| Formula | Symmetry | Case | Functional | Remark | Result |
|---|---|---|---|---|---|
| zincblende zinc sulfide | - | (001)-plane biaxial strain: +1% | DFT-PBE | - | lowest zone-center optical phonon frequency (negative if imaginary) 257.7 cm-1 |
| ZrSSe | #156 | uniaxial [11-20] strain of +2.4% | PET-OMAD-S+D3(BJ) (machine-learned potential) | - | lowest zone-center optical phonon frequency (negative if imaginary) 126.6 cm-1 |
| Hf₃Ru₃As₂P | #174 | - | PET-MAD-S 1.6 (machine-learned potential) | - | lowest zone-center optical phonon frequency (negative if imaginary) 54.99 cm-1 |
| lutetium niobate (LuNbO₄) | #115 | - | MACE-MPA-0 (machine-learned potential) | - | lowest zone-center optical phonon frequency (negative if imaginary) -157.7 cm-1 |
| Al₃PAsSb | #156 | uniaxial [11-20] strain of -1% | PET-OMAD-S+D3(BJ) (machine-learned potential) | - | lowest zone-center optical phonon frequency (negative if imaginary) 48.87 cm-1 |
| carbon (C) | - | sheet, +2% in-plane uniaxial strain perpendicular to the shortest lattice vector, other dimensions fixed | LCBOP (force field) | - | lowest zone-center optical phonon frequency (negative if imaginary) 826.5 cm-1 |
| AgIn | #187 | - | DFT-PBE | - | lowest zone-center optical phonon frequency (negative if imaginary) 64.19 cm-1 |
| Zn₂PCl | #156 | - | PBE+D3(BJ) | - | lowest zone-center optical phonon frequency (negative if imaginary) 48.87 cm-1 |
| Cd₃HgZnSe₅ | #8 | - | DFT-PBEsol | - | lowest zone-center optical phonon frequency (negative if imaginary) 23.66 cm-1 |
| Ti2SiGe | Immm | - | PET-OMAD-S (machine-learned potential) | - | lowest zone-center optical phonon frequency (negative if imaginary) 122.1 cm-1 |
| RuPt | #123 | (001)-plane biaxial strain: +1.6% | WC | - | lowest zone-center optical phonon frequency (negative if imaginary) 161.1 cm-1 |
| CdZnSeTe | #25 | (001)-plane biaxial strain: +2% | DFT (LDA) | - | lowest zone-center optical phonon frequency (negative if imaginary) 48.27 cm-1 |
| AgCu₂Ga | #123 | - | MACE-MPA-0 (machine-learned potential) | doubtful: it relaxed to a cell whose proportions differ from the given one's by over 8% | lowest zone-center optical phonon frequency (negative if imaginary) 110.3 cm-1 |
| CdPbAs2 | P-4m2 | - | DFT-PBE | - | lowest zone-center optical phonon frequency (negative if imaginary) 36.63 cm-1 |
| MgGe3Zn2O6 | P3m1 | - | SevenNet-0 (machine-learned potential) | - | lowest zone-center optical phonon frequency (negative if imaginary) -100.4 cm-1 |
| AuCu3-type Pd₃Mg | - | - | DFT-PBE | - | lowest zone-center optical phonon frequency (negative if imaginary) 129.4 cm-1 |
| Sc₂NiFeO₆ | #146 | - | PET-OMat-S (machine-learned potential) | - | lowest zone-center optical phonon frequency (negative if imaginary) 187.7 cm-1 |
| delta′-niobium nitride | #194 | - | PET-OMAD-S (machine-learned potential) | - | lowest zone-center optical phonon frequency (negative if imaginary) 167.9 cm-1 |
| cubic antiperovskite Ba₃NAs | - | - | DFT (r2SCAN) | doubtful: two programs disagree under PBEsol | lowest zone-center optical phonon frequency (negative if imaginary) -187.2 cm-1 |
| NaCu3O2 | R-3m | - | SevenNet-l3i5 (machine-learned potential) | - | lowest zone-center optical phonon frequency (negative if imaginary) -36.75 cm-1 |
| InGaAlP₃ | #8 | under 4 GPa pressure | DFT-PBE | - | lowest zone-center optical phonon frequency (negative if imaginary) 76.53 cm-1; mean high-frequency relative permittivity 9.604; zero-frequency electronic refractive index (directional average) 3.099 |
| WMo₂ | #69 | (001)-plane biaxial strain: -0.75% | SevenNet-l3i5 (machine-learned potential) | - | lowest zone-center optical phonon frequency (negative if imaginary) 81.94 cm-1 |
| Zr₂NTe | #123 | - | SevenNet-0 (machine-learned potential) | - | lowest zone-center optical phonon frequency (negative if imaginary) -294.5 cm-1 |
| fluorite calcium fluoride | - | uniaxial [001] strain of -1% | DFT-PBE | - | lowest zone-center optical phonon frequency (negative if imaginary) 237.0 cm-1 |
| CaAgAs | #189 | - | DFT-PBE | - | lowest zone-center optical phonon frequency (negative if imaginary) 70.91 cm-1 |
| YSi2 | P6/mmm | - | DFT-PBE | - | lowest zone-center optical phonon frequency (negative if imaginary) 129.3 cm-1 |
| ordered GaTe₀.₅Se₀.₅ | #187 | (0001)-plane biaxial strain: +1.2% | DFT (LDA) | - | lowest zone-center optical phonon frequency (negative if imaginary) 17.78 cm-1 |
| ordered Mg₀.₅Zn₀.₅O | #166 | (0001)-plane biaxial strain: +0.75% | PET-OMat-S (machine-learned potential) | - | lowest zone-center optical phonon frequency (negative if imaginary) 150.0 cm-1 |
| hcp Rh | P63/mmc | at 6 GPa | DFT-PBEsol | - | lowest zone-center optical phonon frequency (negative if imaginary) 164.7 cm-1 |
| lithium metaarsenate (LiAsO₃) | #167 | - | MACE-MPA-0 (machine-learned potential) | - | lowest zone-center optical phonon frequency (negative if imaginary) 46.38 cm-1 |
| AlB2-type zirconium diboride | #191 | uniaxial [11-20] strain of +3.6% | DFT-PBE | - | lowest zone-center optical phonon frequency (negative if imaginary) 424.6 cm-1 |
| CuPt-type In₀.₅Ga₀.₅P | - | (10-10)-plane biaxial strain: -3.6% | PET-OMat-S+D3(BJ) (machine-learned potential) | - | lowest zone-center optical phonon frequency (negative if imaginary) 43.01 cm-1 |